Formula	Symmetry	System	Functional	Remark	Result
HfSiO4	I41/amd	vacancy of Si, charge -3, spin 1/2, about Cs symmetry, nucleus: Si with 4 O at 1.62 to 1.63 Å, 3.73 Å from the atom with the most spin	r2SCAN on HSE06 geometries	this charge is never the stable one	Voronoi spin population of the atom 0.010 electrons
PtAl	P213	unsupported (110) film with a thickness of 0.34 nm, made, atomic layers: 6, termination: Al on Al/Pt (both surfaces), as-cut outer layer spacing: 0.65 Å, temperature: 300 K, current direction: [1-10]	RPBE on rescaled r2SCAN geometries	not checked against measurements	ballistic electrical conductance per unit width with a rigid -0.2 eV shift of the Fermi level 2.17 G₀/nm; ballistic electrical conductance per unit width with a rigid -0.1 eV shift of the Fermi level 2.18 G₀/nm; ballistic electrical conductance per unit width with a rigid +0.1 eV shift of the Fermi level 2.81 G₀/nm; ballistic electrical conductance per unit width with a rigid +0.2 eV shift of the Fermi level 2.85 G₀/nm
W(110) slab, initially bare, with O surface coverage of 4.7 atoms per square nanometre	-	periodic surface cell, 0.85 nm² in area	r2SCAN+rVV10	-	nbb,broken per simulation cell 0.0
a-InGaZnO (In:Ga:Zn = 5:1:6)	-	O atom (bonded to 2 In and 1 Ga; 2.51 Å from the defect) at interstitial H (charge -1; as H on metal; nearest metals In at 1.9 Å, In at 2.0 Å, In at 2.2 Å, Zn at 2.9 Å and In at 3.5 Å)	r²SCAN	such values missed their lab check; a learned potential made the glass; usually not the lowest form at this charge; includes a lasting rearrangement of the glass	oxygen-17 quadrupolar coupling C_Q 4.56 MHz; asymmetry ηQ of the quadrupole coupling tensor 0.18
porous organosilica glass (SiCOH) with Me/Si = 2/3 (simulation cell: Si27C18O45H54)	-	reaction Si-CH3 + HCl → Si-Cl + CH4 of one molecule with one Si-CH3 bond, scission of a representative 1.83 Å bond, with 3 O and 1 C around the attacked silicon and 3 H and 1 Si around the leaving carbon, whose other bonds lie 110°, 110° and 112° from it	PBE0-D3(BJ) on r2SCAN+rVV10 geometries	the glass is a bond-switching model	calculated E_LUMO − E_HOMO at Γ for the starting cell without the molecule 7.82 eV; calculated Eg(Γ) of the cell in the reactant complex 7.85 eV; calculated Eg(Γ) at the transition state 6.82 eV; calculated Γ-point band gap of the product supercell 7.87 eV
ferroelectric LiTaO3	R3c	Ru-on-Li substitution, using elemental reference phases for the atomic chemical potentials	HSE	an unsure finite-size correction; a hybrid suits this metal reservoir poorly; not checked against measurements	defect formation energy at the valence band maximum (q = +5) -7.25 eV
formation of TiF(OH)2(OOH) and Ti(OH)4 from H2O2 and Ti(OH)3(OTiF(OH)2) in an aqueous medium	-	1 M undissociated species in pure water, implicit solvent only	DLPNO-CCSD(T)/CBS//B3LYP-D4 plus ωB97M-V/SMD solvation	checked against only a few measurements	reaction Gibbs energy ΔrG at 25 °C 10.7 kJ/mol
an isolated pair of neutral V and In atoms	-	lowest electronic state found, spin-unrestricted	scalar-relativistic r2SCAN	-	net number of unpaired spins at a separation of 1.2 Å 6; net number of unpaired spins at a separation of 1.8 Å 6; net number of unpaired spins at a separation of 2 Å 6; net number of unpaired spins at a separation of 2.2 Å 6; net number of unpaired spins at a separation of 2.4 Å 6
amorphous InGaZnO4 of low density (5.53 g/cm³)	-	Ga atom (bonded to 4 O; 3.09 Å from the defect) at an O vacancy holding two H (charge 0; as two H on metals; the missing O was bonded to 1 In, 1 Ga and 1 Zn; nearest metals Zn at 2.6 Å, In at 2.6 Å, Ga at 2.7 Å, Zn at 2.9 Å and Zn at 3.2 Å)	r²SCAN	not checked against measurements; a learned potential made the glass; with the core hole its sign may differ	Ga 1s binding energy shift without final-state effects, relative to the Ga average in the defect-free film -0.31 eV; defect-induced initial-state shift in the Ga 1s binding energy of the same atom -0.15 eV
bare Cu(111) vs. a-HfO2 (6.7 OH/nm²)	-	initial uptake of (cyclopentadienyl)tris(dimethylamido)hafnium after the inhibitor diethyl sulfide (100 Pa; a layer with a one-molecule gap in each cell wherever it stays), precursor supplied at 10 Pa	transition-state theory on optB88-vdW//r2SCAN+rVV10 (no better than guessing on published processes)	r2SCAN+rVV10 missed its lab check on sticking probabilities; first steps on ideal surfaces, not a film's selectivity; one patch of a glass that a learned potential made; this approach missed its lab check on selectivity; uptake on Cu(111) is rough	log10 uptake rate on Cu(111) minus log10 uptake rate on HfO2 at 150 °C -0.1; log10 uptake rate on Cu(111) minus log10 uptake rate on HfO2 at 250 °C -0.8; log10 uptake rate on Cu(111) minus log10 uptake rate on HfO2 at 350 °C -1.6
Si-I	-	N at an interstitial site, charge state q = 0, spin S = 1/2, defect density 1×10²⁰ cm⁻³	PBEsol (partly with r2SCAN force constants) + T-matrix and Boltzmann transport	the same calculation in r2SCAN missed its lab check; leaves out scattering by the defect's spin or reorientation; from a small supercell, whose images affect the defect strongly	average inverse phonon lifetime due to defects at 1 THz 0.11 ns⁻¹; average inverse phonon lifetime due to defects at 1.5 THz 0.76 ns⁻¹; average inverse phonon lifetime due to defects at 2 THz 7.2 ns⁻¹; average inverse phonon lifetime due to defects at 3 THz 87 ns⁻¹; average inverse phonon lifetime due to defects at 4 THz 100 ns⁻¹; average inverse phonon lifetime due to defects at 6 THz 100 ns⁻¹
gas-phase reaction HfCpCl3 → HfCpCl2 + Cl	-	-	r2SCAN-D4//PBE0-D3(BJ)	not checked against measurements	bond-breaking enthalpy at 298 K 487.5 kJ/mol
4H-SiC	-	C self-interstitial paired with H at an interstitial site, 4H phase, q = +1, C lattice site with 4 C–Si distances of 1.88–1.90 Å	r²SCAN	such values missed their lab check; the frozen core may make Si's shifts 10 to 20% too large	ΔEB(Si 2p) relative to the perfect crystal (initial state, mean of 2 atoms 2.0 Å from the defect centre) 0.68 eV; initial-state ΔBE(Si 2p) vs. defect-free crystal (single atom at r = 2.2 Å from defect center) 0.33 eV; ΔEB(Si 2p) relative to the perfect crystal (initial state, mean of 3 atoms 2.7 Å from the defect centre) 0.45 eV; initial-state ΔBE(Si 2p) vs. defect-free crystal (single atom at r = 3.3 Å from defect center) 0.27 eV
gaseous (di-sec-butylamino)silane (SiH3(NsBu2))	-	C atom (bonded to 3 H and C; C-C 1.52 Å; one of 2 alike), free gas-phase molecule	PBEsol ΔSCF on r2SCAN+rVV10 geometries	-	vacuum-referenced C 1s core-level binding energy calibrated against one experimental peak 290.31 eV; C 1s CLS relative to C coordinated to 4 H in an isolated CH4 molecule -0.53 eV
a-InGaZnO (In:Ga:Zn = 5:1:3)	-	O atom (bonded to 3 In; to 4 In without the defect; 3.58 Å from the defect) at an O vacancy holding one H (charge -1; as H on metal; the missing O was bonded to 3 In and 1 Zn; nearest metals In at 1.9 Å, Zn at 2.3 Å, In at 2.3 Å, In at 2.5 Å and In at 3.7 Å)	r²SCAN	not checked against measurements; a learned potential made the glass; it may ionize in a larger cell; metals trap two of the electrons, and in HSE06 such forms are almost never as stable as charge +1; without the cell's charged background, about 0.2 eV higher per unit of positive charge; with the core hole its sign may differ	O 1s binding energy shift without final-state effects, relative to the O average in the defect-free film -0.15 eV; defect-induced initial-state shift in the O 1s binding energy of the same atom -0.21 eV
gaseous MoCl2(CO)	-	name: carbonyldichloromolybdenum	ωB97M-V without VV10//ωB97X-D3(BJ)	a ground state's spin is unsure	magnitude of the dipole moment 2.09 D
Au monomer on bare TiN(100)	-	-	RPBE	the same calculation in r2SCAN+rVV10 missed its lab check on barriers; the program warned about an electronic state	hopping diffusion barrier E_hop along the lowest-barrier direction 0.105 eV
(0001) surface of β-Si3N4 terminated by F (6.0 nm⁻²) and NH (6.0 nm⁻²)	-	etch step (*N)2SiF2 + HF(g) → (*N)SiF3 + *NH (HF breaking the Si-N back bond; once the site has reacted with 1 HF; the site also has a dative bond to *NH2), simulation box with 1.50 nm² in-plane area	HSE06-D3(BJ)//r2SCAN+rVV10 with a CCSD(T) cluster correction	r2SCAN+rVV10 missed its lab check on barriers	TS energy relative to isolated reactants 0.83 eV
Ge(100)-(2×1):H, one H per surface dimer atom	-	reaction Ge-H* + ZnEt2 → Ge-ZnEt* + C2H6 (ligand exchange on a hydrogen-ended surface), slab model with a 1.28 nm² lateral cell	transition-state theory on r2SCAN+rVV10	not checked against measurements	log10 of the rate constant in s⁻¹ from the adsorbed state at 100 °C -1.7; log10 of the rate constant in s⁻¹ from the adsorbed state at 200 °C 1.4; log10 of the rate constant in s⁻¹ from the adsorbed state at 300 °C 3.4; log10 of the rate constant in s⁻¹ from the adsorbed state at 400 °C 4.8
clean Ru(0001)	-	surface Ru atom (bonded to 9 Ru, and to Al of the adsorbate; level with the adsorbate-free surface's top heavy atom; one of 2 alike) beside reacted AlMeCl2 (split into CH3AlCl (on Ru) and Cl (on Ru)), at a coverage of 0.99/nm²	RPBE ΔSCF on r2SCAN+rVV10 geometries	its lab check passed, but had no case like this; other products may be lower	binding energy Eb of the ruthenium 3d5/2 level with respect to the Fermi energy after calibration to one experimental line 279.48 eV; Ru 3d5/2 CLS relative to the substrate component -0.52 eV
GaAs	F-43m	[100] tensile test at a constant confining pressure of 8 GPa, other stresses relaxed, stress and strain measured from the hydrostatically compressed state	r²SCAN	not checked against measurements; in r2SCAN an instability sets in before the peak	ideal tensile strength (first maximum of the true stress) 25.9 GPa; engineering strain corresponding to the ideal tensile strength 28.7 %
the reaction Rh(EtCp)(CO)2(g) + 37/4 O2(g) → Rh(s) + 7 CO2(g) + 2 CO(g) + 9/2 H2O(g)	-	-	rev-vdW-DF2	this method missed its lab check, putting depositions too far uphill	electronic reaction energy ΔEr -36.72 eV; ΔrG at 200 °C, pi = 1 bar for every gas -38.57 eV; ΔrG at 300 °C, pi = 1 bar for every gas -38.98 eV; ΔrG at 400 °C, pi = 1 bar for every gas -39.39 eV
the reaction CH3NH* → CH2NH* + H* on Si-terminated ZrSi2(021) (axes c < a < b)	-	-	rev-vdW-DF2	-	length of the breaking C-H bond in the transition state 1.80 Å; transition-state imaginary-mode wavenumber with immobile slab atoms, sign dropped 491 cm-1; net QTAIM charge on the adsorbate in the transition state -1.24 e; ZPE difference between transition state and initial state -0.20 eV
YRu2Ge2	I4/mmm	DFT-r2SCAN optimised crystal structure	r2SCAN with spin–orbit coupling	-	⟨vF⟩ 5.71 ×10⁵ m/s